Simulation summary

r2SCAN+rVV10 gives the band of the rock of CH3 bonded to Al (the 2nd highest in wavenumber of 3 such; 2 modes per cell) at the reacting site after the step Si-H* + AlMe3 → Si-AlMe2* + CH4 on H-terminated Si(100)-(2×1) (one H per dimer atom) (computational cell 1.2 nm² in area) (remark: the product may have lower forms) a ν̃_harm of the band's lowest-wavenumber component of 610 1/cm and a harmonic wave number of the uppermost mode in the band of 640 1/cm.

r2SCAN+rVV10 predicts that tetragonal (P4mm) BaTiO3(001) sandwiched between SrO-terminated SrRuO3(001) electrodes under short-circuit conditions (TiO2-terminated film of 17 cation planes under -3% biaxial strain, cubic perovskite SrRuO3 electrodes coherently strained to the film, sharp interfaces, monodomain) (remark: not checked against measurements) has an out-of-plane strain at the film centre with respect to bulk constrained to the same in-plane lattice of -1.4 % and a bulk ⟨Δz⟩ (mean out-of-plane polar cation–anion offset) of 0.24 Å.

scalar-relativistic r2SCAN gives an isolated neutral Co–Kr atom pair (lowest state identified, spin-unrestricted SCF) an expectation value of S² at a separation of 0.25 Å of 0.75, an expectation value of S² at a separation of 0.3 Å of 0.75, an expectation value of S² at a separation of 0.35 Å of 0.75, an expectation value of S² at a separation of 0.4 Å of 8.75, an expectation value of S² at a separation of 0.45 Å of 8.75 and an expectation value of S² at a separation of 0.5 Å of 0.76.

RPBE-D3//r2SCAN+rVV10 gives AlMe2Cl adsorbed on α-cristobalite SiO2(101) with 4.9 OCH3 per nm² (undissociated, 0.61 molecules/nm²) (remark: not checked against measurements; distant slab atoms move, so it may depend on the cell's size; counts from the monomer, though the vapour can be largely dimers; at best metastable, as a reacted form is lower in r2SCAN+rVV10) an Ead (negative values indicate attraction to the surface) of -0.94 eV.

ωB97M-V//ωB97X-D3(BJ) gives the gas-phase dissociative ionization e⁻ + GaF3(thf) → GaF2(thf) + F⁺ + 2 e⁻ (thf: tetrahydrofuran) (remark: not checked against measurements) a 0 K thermochemical threshold energy of 22.98 eV.

optB88-vdW//rev-vdW-DF2 gives the net reaction W(C6H6)2(g) + 2SiHCl3(g) + 2H2(g) = WSi2(s) + 2C6H6(g) + 6HCl(g) (remark: this method missed its lab check, putting depositions too far uphill) a reaction energy (electronic) of 1.43 eV, a reaction free energy ΔG(T = 200 °C, pi = 1 bar for each gas) of -0.60 eV, a reaction free energy ΔG(T = 300 °C, pi = 1 bar for each gas) of -1.02 eV and a reaction free energy ΔG(T = 400 °C, pi = 1 bar for each gas) of -1.44 eV.

r2SCAN-D4//ωB97X-D3(BJ) predicts that the gas-phase dissociative ionization e⁻ + WPhF5 → WPhF4⁺ + F + 2 e⁻ (remark: not checked against measurements) has a 0 K thermochemical threshold energy of 11.97 eV.

B3LYP-D4/C-PCM with 12 explicit outer waters gives [Zn(C6H5O7)(OH)(H2O)]²⁻(aq) (trigonal bipyramidal, singlet, ligand bound by 1 alcohol OH and 2 carboxyl O, protonated at coordinated alcohol O; ligand, in any protonation state: citrate) an average Zn–O(carboxyl) bond length of 2.034 Å, a mean bond length from Zn to the ligand's alcohol OH of 2.199 Å, a mean bond length ⟨Zn–OH⟩ of 1.940 Å, an average Zn–Ow bond distance of 2.138 Å, a number of hydrogen bonds accepted from the solute by outer-shell water molecules of 2 and a H-bond count with outer waters (solute as acceptor) of 11.

scalar-relativistic ωB97M-V predicts that an isolated neutral Li–C atom pair (lowest state found, impact parameter b = 0, vs. Ecm) (remark: not checked against measurements) has a r_min at 1 eV of 1.271 Å, a r_min at 3 eV of 1.172 Å, a r_min at 10 eV of 0.915 Å, a r_min at 30 eV of 0.639 Å, a r_min at 100 eV of 0.4189 Å and a r_min at 300 eV of 0.2662 Å.

r2SCAN+rVV10 predicts that the reaction Ru(tmm)(CO)2* + H2 → Ru(tmm)(CO)2(H2) (which leaves the surface) on amorphous Si3N4 with 4.3 NH2 and 4.3 NH per nm², carrying the product of Ru(tmm)(CO)3 → Ru(tmm)(CO)2* + CO (1.16 nm² of surface per supercell) (remark: one patch of a glass that a learned potential made; the slab has a lower form) has a qB(reacting N, TS) from Bader charge analysis of -1.54 e and a qB(reacting Ru, TS) from Bader charge analysis of 0.86 e.

ωB97M-V/SMD//B3LYP-D4 gives the third transition state in the aqueous cleavage of the Si-Si bond of Si(SiH3)2(OH)-SiH3 (a cluster model of silicon) by HF2⁻ (2 further explicit waters, etchant at 1 mol/L, associative path; at this point: H transfer) an IAO partial charge of the central Si of 1.11 e and a leaving-silicon IAO charge of -0.08 e.

detailed balance with unit sticking on RPBE//rev-vdW-DF2 predicts that NH3* on Rh(211) (remark: the same calculation in rev-vdW-DF2 missed its lab check on binding energies) has a log10 k_des(200 °C) in s⁻¹ of 8.3, a log10 k_des(300 °C) in s⁻¹ of 9.3 and a log10 k_des(400 °C) in s⁻¹ of 10.1.

r2SCAN+rVV10 gives InMe3 adsorbed on bare Ti(0001) (coverage 0.84 per nm², intact) (remark: partly dissociated, with a bond stretched by over 18%; may include a change of the slab's magnetic state; the slab's magnetism is unchecked; the slab's magnetism is probably much exaggerated; at best metastable, as a reacted form is lower in r2SCAN+rVV10) an E_def,surf of 1.24 eV, an E_def(adsorbate) of 3.27 eV, an interaction term of the adsorption energy, with adsorbate and surface in their deformed geometries of -6.89 eV and a non-local dispersion part of the adsorption energy of -0.47 eV.

DFT (LDA) gives La-doped polar orthorhombic Hf0.5Zr0.5O2 (Pca2₁) with La on 6.25% of cation sites and charge-compensating vacancies on 1.56% of O sites ((111) layer biaxially strained by +3%, one Hf15Zr15La2O63 quasirandom cell, no configurational averaging) (remark: not checked against measurements) a unit-cell dimension a of 5.281 Å, a cell length b of 5.088 Å and a unit-cell edge c of 5.104 Å.

r2SCAN+rVV10 gives an unsupported 12-cation-layer (001) slab cleaved from ferroelectric o-Hf0.5Zr0.5O2 (Pca21) (polar along c, Hf and Zr ordered in alternate layers, positive face with 2 adsorbed H2O minus 1 H⁺, negative face with 2 adsorbed H2O plus 1 H⁺, all per 26 Å²) (remark: not checked against measurements) a surface formation energy (mean of both faces, relative to the crystal and free H2O at 0 K) of -0.19 J m⁻², an E − E_ref (ref.: bulk monoclinic P21/c with isolated H2O at 0 K) of 13.6 meV per cation and a relative energy of the parent bulk polymorph, referenced to bulk monoclinic P21/c of 39.3 meV per cation.

r2SCAN+rVV10 predicts that ZnO in the flat-layer P6_3/mmc-type hexagonal structure (planarity imposed), 50% of cation sites occupied by Mg (lattice-matched in plane to wurtzite (0001), biaxially strained by +2%, one SQS supercell (Zn24Mg24O48)) (remark: not checked against measurements) has a total energy relative to the wurtzite-structure film of 65.8 meV per formula unit.

rev-vdW-DF2//r2SCAN+rVV10 gives the reaction NMe2* → NMe* + CH3* (ligand's decomposition on a metal; following HNMe2 → NMe2* + H) on pristine Ir(111) surface (slab model with a 1.02 nm² lateral cell) an activation barrier of 1.57 eV and a reverse reaction barrier of 1.87 eV.

rev-vdW-DF2 predicts that MoF6 adsorbed on Mo(110) already carrying 10.7 H adatoms per square nanometre (slab area 1.12 × 10⁻¹⁴ cm² per cell) (remark: a bond is so stretched that an adsorbate may be little more than its pieces; an adsorbed state may be short-lived; a ligand has nearly left the adsorbed molecule) has a shortest Mo-Mo bond length at the adsorbate/surface interface of 2.65 Å, a shortest F-Mo distance (adsorbate F, surface Mo) of 2.12 Å and a longest Mo-F bond length in the adsorbate of 2.39 Å.

HSE06 on r2SCAN geometries predicts that a Ga atom (bonded to 4 O; 3.86 Å from the defect) at an O vacancy holding one H (charge +1; as H on metal; the missing O was bonded to 1 Ga and 3 Zn; nearest metals Ga at 1.7 Å, Zn at 2.1 Å, Zn at 2.4 Å, Zn at 2.8 Å and Zn at 3.3 Å) in amorphous mixed oxide of indium, gallium and zinc in the atomic proportions 1:3:6 (remark: such values missed their lab check; a learned potential made the glass) has a nuclear quadrupole coupling constant C_Q of ⁷¹Ga of 16.5 MHz.

r2SCAN with a full core hole gives an O atom (neighbours In at 2.07 Å (which has 5 O), In at 2.07 Å (5 O), In at 2.08 Å (6 O)) in amorphous mixed oxide of indium, gallium and zinc in the atomic proportions 3:1:1 (pristine, quenched model 2, 1 eV broadening, energies calibrated against the measured ZnO peak) (remark: such values missed their lab check; a learned potential made the glass) a X-ray absorption onset E_onset at the O K edge (0.25 Mb criterion) of 531.30 eV, an O K-edge XAS intensity-weighted average energy (IWAE, 528–548 eV) of 538.36 eV, an O K-edge XAS peak position (1st of 2 peaks) of 532.7 eV and a photon energy of O K-edge absorption peak 2 of 2 of 539.5 eV.

DD-r2SCAN predicts that Ti incorporated on the Ga sublattice adjacent to an O self-interstitial in β-gallium oxide in C2/m (charge-state-specific ground-state geometry) (remark: not checked against measurements) has a trap level Et − Ev (1-/1+) of 3.13 eV, a pressure derivative of the (+1/-1) level position above the valence-band maximum of 13 meV/GPa and a ∂(E_CBM − ε(+1/-1))/∂P of 32 meV/GPa.

r2SCAN+rVV10 predicts that Ru single atom on a free-standing 1H-MoTe2 monolayer with a single O-for-Te substitution in the top Te layer (transition state for permeation through the layer) has a z (mid-plane of the sheet = 0) of -2.32 Å, a QTAIM charge of Ru of -0.23 e, a m_Hirshfeld(Ru) of 1.09 μB, a net magnetic moment (spin) of 2 μB, a r_min(Ru–Mo) of 2.41 Å and a r_min(Ru–Te) of 2.49 Å.

ωB97X-D3(BJ) gives gaseous IrClBr⁺ (quintet, cation of: bromochloroiridium) (remark: a ground state's spin is unsure) a harmonic vibrational wavenumber (mode 1 of 3, in increasing order) of 23 1/cm, a harmonic vibrational wavenumber (mode 2 of 3, in increasing order) of 320 1/cm and a harmonic vibrational wavenumber (mode 3 of 3, in increasing order) of 467 1/cm.

PBEsol ΔSCF on r2SCAN+rVV10 geometries predicts that a surface Zn atom (bonded to 4 O; 1.3 Å below the adsorbate-free surface's top heavy atom; one of 2 alike) beside reacted HBr (split into Br (on Zn) and H (on O)) on hydroxylated w-ZnO(0001) with a bridging OH coverage of 5.6 nm⁻² (at a coverage of 0.92/nm²) (remark: its lab check passed, but had no case like this; the slab has an unscreened polarization field; the slab's own field lowers the top's lines by roughly 0.2 eV against the substrate's; other products may be lower) has a Zn 2p3/2 BE shift from the substrate signal of 0.42 eV.